With HSE06 on r²SCAN+rVV10 geometries, we obtain for Cd-substituted γ-InSe (R3m, 6.25% Cd on the In site, 1.1×10²¹ cm⁻³) (bulk layered host, neutral dopants in periodic supercell geometry at the site neighboring 3 Se and 1 In (bottom half of the layer in z), lattice held at undoped r2SCAN+rVV10 values, site sym. 3m, w/o SOC) (remark: not checked against measurements; another form is close in energy, and other methods may prefer it) a depth of the Fermi level below the VBM (pristine host, same hole density, compensating jellium) of 0.509 eV.